Calculations on C substituting for O together with added F near the amorphous SiO2/amorphous InGaZnO4 interface (structural model 2) (2.0 Å into the amorphous InGaZnO4 from interface 1) with TASK (remark: one site in one model; a metastable level in HSE06; the glass itself may hold the carrier; includes a wider rearrangement of the stack; the same calculation in HSE06 missed its lab check) yield a transition level above valence band of amorphous InGaZnO4 (+3/+2) of 2.40 eV.